Q: What does DD-RSH-CAM give for a S_{Te} center in Cu3 Nb1 Se3 Te1 [R3m] (sublattice concentration 1/4)?
A: The theoretical largest spacing between adjacent energy levels near the Fermi level is 2.169 eV and the theoretical HOMO-LUMO energy gap ΔEHL is 2.169 eV.

Task: estimate the DFT-HSE06 result for Au1 Ba1 Sb1 Te3 [P2_1/m].
Answer: theoretical largest spacing between adjacent energy levels near the Fermi level 0.736 eV and theoretical HOMO-LUMO energy gap ΔEHL 0.736 eV